* Pnma LaLuO3(001) on I4/m Ba2CaWO6(112): r²SCAN+rVV10 with HSE06 band edges ΔEv (LaLuO3 relative to Ba2CaWO6) 0.607 eV, ΔEc (LaLuO3 relative to Ba2CaWO6) 2.92 eV
* La2O2Te(103) on a CaBr2(100) substrate: r²SCAN+rVV10 with HSE06 band edges ΔEv (La2O2Te relative to CaBr2) 2.79 eV, ΔEc (La2O2Te relative to CaBr2) -0.482 eV
* TlBr(110) on a BaB2Se6(001) substrate: r²SCAN+rVV10 with HSE06 band edges ΔEv (TlBr relative to BaB2Se6) -0.493 eV, ΔEc (TlBr relative to BaB2Se6) -1.23 eV
* PbO(100) on an AgInSe2(101) substrate: r²SCAN+rVV10 with HSE06 band edges ΔEv (PbO relative to AgInSe2) -0.00861 eV, ΔEc (PbO relative to AgInSe2) 2.01 eV